Computed values

Q: What does DFT (r2SCAN) give for θ-CuAl2 symmetric tilt grain boundary (101)[010] with substitutional S on Al sites (solute coverage of 4.34 nm⁻²) (remark: a lower structure of the clean boundary exists)?
A: The nearest-neighbor S-Al distance (shortest) is 2.34 angstrom, the nearest-neighbor S-Cu distance (shortest) is 2.48 angstrom, the Q_Bader of solute S is -1.69 e and the additional expansion perpendicular to the boundary plane vs. the clean boundary is 0.26 angstrom.

Q: What does DFT (r2SCAN) give for one S atom captured by the Ni monovacancy in nickel monoaluminide (NiAl) in #221 (S coordinated by 8 Al and 6 Ni)?
A: The shortest S-Al interatomic distance is 2.54 angstrom, the shortest S-Ni interatomic distance is 2.94 angstrom and the off-center displacement of S from the vacancy at the nearest ideal Ni site is 0.00 angstrom.

Q: What does DFT (r2SCAN) give for one S atom captured by the Al monovacancy in scandium trialuminide (Al3Sc) in #221 (S coordinated by 8 Al and 4 Sc)?
A: The shortest S-Al interatomic distance is 2.61 angstrom, the shortest S-Sc interatomic distance is 2.84 angstrom and the off-center displacement of S from the vacancy at the nearest ideal Al site is 0.56 angstrom.